Calculated properties

Calculations on an unsupported ultrathin film of rutile-phase GeO₂ (P42/mnm) consisting of 4 cation planes parallel to (110) (double-sided adsorption, 2 NH₃ per side per (2×1) cell of 36 Å²) with r²SCAN+rVV10 (remark: not checked against measurements) yield a layer-averaged cation Bader charge (cation layer 1 from the surface, mean of top and bottom) of 2.54 e and a layer-averaged cation Bader charge (cation layer 2 from the surface, mean of top and bottom) of 2.59 e.

With r²SCAN, we obtain for a vanadium-on-aluminum substitution in α-Al₂O₃ (charge-neutral, N↑ − N↓ = 2) an interatomic separation r(V-O) for the 3 O atoms closest to V of 1.94 angstrom, a spring constant along the V–O axis for each of the 3 nearest O atoms of 8.7 eV/Å², a distance from V to each of its 4th through 6th closest O neighbors of 2.04 angstrom and a V–O stretching force constant for the 4th to 6th nearest O atoms of 5.6 eV/Å².

With r²SCAN+rVV10, we obtain for a rearranged form of bare monoclinic HfO2(001), after adsorbing 11.4 HBr per nm² (1.05 nm² cell) (remark: a rebuilt layer, which a real surface needn't reach) an initial-state mean Bader charge of the surface oxygen atoms that go on to bond 1 added H of -1.31 e, an avg. Bader partial charge, surface O carrying 1 added H, after modification of -1.31 e, a mean O–Hf back-bond length before modification, for back bonds that stay intact, surface O bonded to 1 of the added H of 2.055 angstrom and a mean interatomic distance along intact O–Hf back bonds in the modified surface, for surface O binding 1 added H of 2.132 angstrom.

With HSE06, we obtain for an erbium-on-titanium substitution (Er(Ti)) in rhombohedral BaTiO₃ (R3m, No. 160) (remark: the host's gap is unsure; not checked against measurements; 4f levels left out) an ε(−1/+1) − Ev of 0.74 eV and an Ec − ε(−1/+1) of 3.42 eV.

With HSE06 on r²SCAN+rVV10 geometries, we obtain for a substrate-free ZrO₂ film 6 cation layers thick, cut parallel to the (001) plane of the tetragonal P42/nmc crystal (indices referred to a 3.6 × 3.6 × 5.2 Å cell, 1 × (2 N substituting for 3 O) per 26 Å² surface cell on each side) (remark: not checked against measurements; the bare film is only metastable; it may have no barrier to the lower form; only metastable) a reaction energy per 3 O replaced by 2 N in the bare film, consuming NH₃ and releasing H₂O (negative if favorable) of 5.836 eV and a change in ionization potential relative to the bare film (from the bulk VBM, averaged over both surfaces) of -2.16 eV.

With r²SCAN, we obtain for an O atom (bonded to 3 In and 1 Zn; 3.00 Å from the defect) at an O vacancy holding two H (charge +2; as one H on metal and a hydroxyl; the missing O was bonded to 4 In; nearest metals In at 2.1 Å, In at 2.3 Å, In at 2.3 Å, In at 2.6 Å and Ga at 3.5 Å) in amorphous In-Ga-Zn-O (In:Ga:Zn = 3:1:2) (remark: such values missed their lab check; a learned potential made the glass; the sign means little, as η is near 1) a ¹⁷O NMR quadrupolar coupling parameter C_Q of 2.40 MHz and a ηQ of 0.92.

With rev-vdW-DF2, we obtain for H₂ adsorbed on Ru(10-15) precovered with 1.8 dmpd per nm² (1.69 nm² cell, dmpd: 2,4-dimethylpentadienyl) (remark: this method missed its lab check on clean surfaces; an adsorbed state may be short-lived; it may split as it lands; the clean surface's cell may differ in width) an adsorption energy relative to that on the clean surface (positive = destabilized) of 0.06 eV.

With PBE0-D3(BJ)//ωB97X-D3(BJ), we obtain for gaseous CoCp(C2Me2)(CO) (name: (2-butyne)(carbonyl)(cyclopentadienyl)cobalt) (remark: not checked against measurements; the double hybrid and the other functionals disagree) a vertical IE of 6.80 eV, an adiabatic ionization potential of 6.31 eV and an AEA (anion rearranges) of 1.06 eV.

Calculations on an isolated Ni atom dissolved in a-SiO₂ (OH:Si = 1:6) (q = -1, EF = Eg/2 above the VBM, average of the lowest-energy sites of all cells) with HSE06 on r²SCAN geometries (remark: not checked against measurements; the glass is a bond-switching model; the glass settled further in some cells) yield an insertion energy relative to an isolated Ni atom of 0.44 eV.

With a mean-field microkinetic model on r²SCAN+rVV10//rev-vdW-DF2 (worse than guessing on published processes), we obtain for thermal ALD of Rh on Rh(211) using CpRh(butadiene) followed by O₂ and then H₂ (doses: 10 Pa for 2 s then 100 Pa for 10 s then 100 Pa for 10 s, with 5 s purges) (remark: this model missed its lab check; every site acts as a step edge in the model; the precursor already loosens a ligand as it lands; the model has no sink for the precursor's carbon, so any that stays limits growth; saturation is unsure, as dense layers rebuild the surface; the slab's lower magnetic state isn't used; no growth of Rh, with solid C favoured; that may be false, as this functional puts deposition too far uphill) a net number of Rh atoms deposited per unit area per cycle at 100 °C of 0.00 atoms/nm².

Calculations on a single Pb adatom on Os(0001) with r²SCAN+rVV10 (remark: this method missed its lab check on metal adatoms) yield an energy change on adsorbing an isolated atom on the surface (negative if bound) of -4.472 eV.

With RPBE//rev-vdW-DF2, we obtain for the reaction Ni(EtCp)2* + H* → Ni(EtCp)* + EtCpH* on Ni(111) (EtCpH: 1-ethylcyclopentadiene) (remark: this method puts whole depositions too far uphill) a reaction energy at infinite separation of the adsorbed species of -0.79 eV.

With LC-ωPBE-D3(BJ)/SMD//B3LYP-D4 with no outer waters, we obtain for the binding of C₂O₄²⁻ to [Sc(C₂O₄)(H₂O)₅]⁺ in water to give [Sc(C₂O₄)₂(H₂O)₃]⁻ and 2 H₂O (ligand, in any protonation state: oxalate) (remark: the same calculation in ωB97M-V/SMD missed its lab check; the method's mean absolute error on like measurements is 10.4 log units) a lg K for complex formation at 25 °C of 16.6.

With r²SCAN+rVV10, we obtain for a free-standing (001) film of 6 cation layers cut from antipolar orthorhombic (Pbca) HfO2 (indexed on a 10.0 × 5.2 × 5.0 Å cell, bare, doped with 1 Si for Hf per 52 Å² cell, dopants in the middle layers) (remark: not checked against measurements) an average effective coordination number of Si of 4.0, an average bond length d_avg at the Si site of 1.672 angstrom, a mean Si Bader charge of 3.18 e and an average bond vector change in regions remote from the dopants of 0.03 angstrom.

With r²SCAN, we obtain for an iridium-on-boron substitution (Ir(B)) in zinc-blende BN a minimum Ir–N interatomic distance in charge state -1 of 1.92 angstrom, a Δr(Ir) from the lattice site, q = -1 of 0.00 angstrom, a minimum Ir–N interatomic distance in charge state -2 of 1.92 angstrom and a Δr(Ir) from the lattice site, q = -2 of 0.11 angstrom.

With HSE06 on r²SCAN geometries, we obtain for C2/m β-Ga₂O₃ with 4.17% Bi-for-Ga substitution (1.6×10²¹ dopants per cm³) (dopants: neutral and periodic, site neighbors: 6 O, lattice: undoped r2SCAN, site symmetry: m, SOC: off) (remark: not checked against measurements; one dopant per cell can't show mixed charge states) a number of itinerant carriers in the host bands per dopant of 0.00.